DFT results

| Compound | Symmetry | System | Theory | Remark | Result |
|---|---|---|---|---|---|
| bare α-Al2O3(0001) | - | F atom (in F4Mo; bonded to Mo; one of 3 alike) of reacted MoF6 (split into F4Mo (on Al and O) and 2 × F (on Al)), coverage 0.73 per nm² | PBEsol ΔSCF on r2SCAN+rVV10 geometries | not checked against measurements; other products may be lower; less sure, as electrons probably drifted into a level that the hole pulls down | core-level F 1s binding-energy shift (relative to F bonded to Mo in gaseous MoF6) -3.04 eV |
| monoclinic HfO2 | P2_1/c | F substituting for O complexed with Sn substituting for Hf, charge -1, on the O site with 3 Hf at 2.04 to 2.14 Å, atom: F with 2 Hf at 2.05 to 2.19 Å, 1 Sn at 2.38 Å and 2 O at 2.41 to 2.64 Å, part of the defect | HSE06 ΔSCF on r2SCAN geometries | such values missed their lab check, which had only other elements | core-level F 1s binding-energy shift (relative to F on O's site at charge +1) -1.19 eV |
| bare, unpassivated (110) NiAl | - | F atom (bonded to W, and to Al of the surface; F-W 2.07 Å, F-surface Al 1.86 Å; one of 2 alike) of intact adsorbed WF6, coverage 1.08 per nm² | RPBE ΔSCF on r2SCAN+rVV10 geometries | not checked against measurements; partly dissociated, with a bond stretched by over 18%; may be in another magnetic state; at best metastable, as a reacted form is lower | core-level F 1s binding-energy shift (relative to F bonded to W in gaseous WF6, after adding the adsorbate-free surface's work function) -3.40 eV |
| α-quartz SiO2 | - | F substituting for O complexed with Hf substituting for Si, charge -1, atom: F with 1 Hf at 1.97 Å and 1 O at 2.54 Å, part of the defect | PBEsol ΔSCF on r2SCAN geometries | such values missed their lab check, which had only other elements | core-level F 1s binding-energy shift (relative to F on O's site at charge +1) -7.21 eV |